First-principles data

Fd-3m LaMg2(111) on P-31m InSiTe3(0001) by r2SCAN+rVV10 (remark: this method failed a lab check: work of separation) → work per unit area to separate the interface into two free surfaces 1.81 J m⁻²
Mo(110) on Nb2O5(100) (B-type pentoxide structure) by r2SCAN+rVV10 with HSE06 band edges → barrier height ΦBn 0.46 eV
GaAs₀.₉₃₇₅Sb₀.₀₆₂₅/AlAs₀.₉₃₇₅Sb₀.₀₆₂₅ interface, (110) orientation, at the in-plane lattice constant of GaAs by HSE06+SOC → CBO (AlAs₀.₉₃₇₅Sb₀.₀₆₂₅ relative to GaAs₀.₉₃₇₅Sb₀.₀₆₂₅) 0.096 eV, VBO (GaAs₀.₉₃₇₅Sb₀.₀₆₂₅ relative to AlAs₀.₉₃₇₅Sb₀.₀₆₂₅) 0.523 eV, calculated Eg(GaAs₀.₉₃₇₅Sb₀.₀₆₂₅) 1.146 eV, calculated Eg(AlAs₀.₉₃₇₅Sb₀.₀₆₂₅) 1.765 eV
cubic ZrO₂ (110) (distorted by relaxation)/cubic FeCo (110) by r2SCAN+rVV10 (remark: this method missed its lab check) → out-of-plane static permittivity of the film's bulk crystal 37.8, bulk ε∞ of the film material along the surface normal 5.33